Task: estimate the HLE17 result for calcium lead tungsten oxide (CaPbWO₆) (P312).
Answer: calculated Eg 1.83 eV